Computed values

1. Fe3Ga2 (R-3m), Ge substituting for Ga, 1 in 14: GGA-PBEsol cell length a 4.035 angstrom, unit-cell edge length c 12.80 angstrom, average bond length at the dopant site (14 nearest neighbors) 2.666 angstrom, per-atom volume change ΔV/V_0 -0.008 %